{"compound": "monoclinic Ga₄In₄SSe₇", "space_group": "Cm, #8", "system": "point defect Cd_Ga (site 1 of 4), substitution level 1/8", "method": "HSE06+D3(BJ)", "theoretical widest gap near the Fermi level [eV]": 1.043, "theoretical gap between filled and empty levels [eV]": 0.000}
{"compound": "monoclinic Ga₃In₃B₂As₈", "space_group": "Pm, #6", "system": "point defect Al_In (site 2 of 3), substitution level 1/6", "method": "B3LYP", "theoretical widest gap near the Fermi level [eV]": 0.797, "theoretical gap between filled and empty levels [eV]": 0.797}
{"compound": "Sn6SiO8", "space_group": "F-43m", "system": "Re substituting for Sn, 16.7% Re", "method": "DFT-HSE06", "theoretical widest gap near the Fermi level [eV]": 0.613, "theoretical gap between filled and empty levels [eV]": 0.000}
{"compound": "tetragonal sodium thallium manganese chloride NaTl₂MnCl₆", "space_group": "I4/m, #87", "system": "point defect Tlᵢ×, 30-site supercell", "method": "r²SCAN50", "remark": "doubtful: the moment doesn't fit the electron count, so bands are partly filled on this k-mesh", "theoretical widest gap near the Fermi level [eV]": 1.315, "theoretical gap between filled and empty levels [eV]": 0.000, "net spin moment of the cell [μB]": 14, "largest spin moment on one atom [μB]": 4.626}